First-principles data

Li4SSe (R-3m) was studied in PBE+D4, where its orientationally averaged effective hole mass (harmonic average) equals 0.625 m0, its G_H equals 30.47 GPa, its polycrystalline Young's modulus (Hill) equals 72.21 GPa, its elastic constant C11 equals 78.59 GPa and its elastic constant C12 equals 18.35 GPa.

Within PBE, Na₃S₂O (P3) (remark: doubtful) is found to have an orientationally averaged effective hole mass (harmonic average) of 1.934 m0.

Within PBEsol, Li₅ReO₆ (C2/m) (remark: doubtful) is found to have an orientationally averaged effective hole mass (harmonic average) of 1.862 m0.

Within PW91, Al2In2P2AsSb (Pmm2) is found to have an orientationally averaged effective hole mass (harmonic average) of 0.125 m0.